When the band of the O-H stretch of weakly hydrogen-bonded OH bonded to Si (one mode per cell) at the reacting site before the step O-HfCl3* + H2S → O-HfCl2(SH)* + HCl (earlier: HfCl4 binds at O-H and loses Cl as HCl) on hydroxylated α-cristobalite SiO2(101) (single silanols, 4.9 OH/nm²) (cell area 1.6 nm²) is calculated with DFT (PBEsol) (remark: not checked against measurements; rough, from few k-points), the infrared intensity (per cell, summed over both in-plane directions) is 770 km/mol.
When the band of the Si-H stretch of SiH bonded to three Si (3 modes per cell) at the reacting site after the step PH3(g) → PH2* + H* (at two bonded surface atoms (bare Si and bare Si)) on Si(110) covered with hydrogen except at the reacting site (cell area 1.3 nm²) is calculated with rev-vdW-DF2 (remark: not checked against measurements; the product may have lower forms), the infrared intensity (per cell, field normal to the surface) is 24 km/mol.
When the band of the C-H stretch of CH3 bonded to C (the highest in wavenumber of 3 such; one mode per cell) at the reacting site after the step Hf(NEtMe)4 → Hf(NEtMe)3* + NEtMe* on clean β-Si3N4(0001) surface (cell area 1.5 nm²) is calculated with DFT (PBEsol) (remark: not checked against measurements; the product may have lower forms; rough, from few k-points), the infrared intensity (per cell, summed over both in-plane directions) is 29 km/mol.